Within DFT (PBE), Ga₆AsP₃Sb₂ in P1 (remark: doubtful: it includes the strain energy of another functional's geometry) is found to have an E_mix (ref. Ga₃As₂Sb and Ga₃P₂Sb, both Imm2) of 1.666 meV/atom.